Simulation summary

1. CoCuSn2 [I-4m2]: PBEsol density of states within about 0.2 eV of the Fermi level 0.639 states/eV per atom, mean Fermi velocity 4.017 10⁵ m/s, spin polarisation near the Fermi level -23.73 %, largest spin moment on one atom 0.827 μB
2. N4Ti2VZr [No. 160]: optB88-vdW density of states within about 0.2 eV of the Fermi level 0.523 states/eV per atom
3. SiTeY2 [No. 123]: r2SCAN density of states within about 0.2 eV of the Fermi level 0.222 states/eV per atom, mean Fermi velocity 5.114 10⁵ m/s
4. delta′-NbN [P63/mmc], +1.5% uniaxial strain along [1-100]: TPSS density of states within about 0.2 eV of the Fermi level 0.203 states/eV per atom, mean Fermi velocity 4.470 10⁵ m/s
5. Ni3W4 [No. 191]: HSEsol+SOC density of states within about 0.2 eV of the Fermi level 0.487 states/eV per atom
6. Ta2WCo [Fm-3m], on the lattice of Ta2WRu: mBEEF density of states within about 0.2 eV of the Fermi level 0.551 states/eV per atom, mean Fermi velocity 4.229 10⁵ m/s, spin polarisation near the Fermi level 46.05 %, largest spin moment on one atom 1.493 μB
7. NiSi2Y2Zn [No. 25]: PBEsol density of states within about 0.2 eV of the Fermi level 0.644 states/eV per atom, shear modulus (Hill average) 53.33 GPa, Young's modulus (Hill average) 135.7 GPa, Poisson's ratio (Hill average) 0.272, longitudinal speed of sound in a polycrystal 5.620 km/s, transverse speed of sound in a polycrystal 3.146 km/s
8. SnPb4Ge5 [R3m]: PBEsol density of states within about 0.2 eV of the Fermi level 0.145 states/eV per atom
9. La2BiSb2 [Immm]: TM density of states within about 0.2 eV of the Fermi level 0.562 states/eV per atom
10. Sr2Si3Al [P-6m2]: HISS (remark: doubtful) density of states within about 0.2 eV of the Fermi level 0.390 states/eV per atom
11. IrRu [No. 59]: BEEF-vdW density of states within about 0.2 eV of the Fermi level 0.978 states/eV per atom
12. STi2 [No. 194]: r2SCAN+SOC density of states within about 0.2 eV of the Fermi level 0.659 states/eV per atom